DFT results

We ran r2SCAN on Ir_{B} in cubic BAs (#216) and found that its Ir–As nearest-neighbour bond length for charge 0 is 2.25 Å, its distance of the Ir atom from the lattice site, charge 0 is 0.26 Å, its Ir–As nearest-neighbour bond length for charge -1 is 2.25 Å and its distance of the Ir atom from the lattice site, charge -1 is 0.26 Å.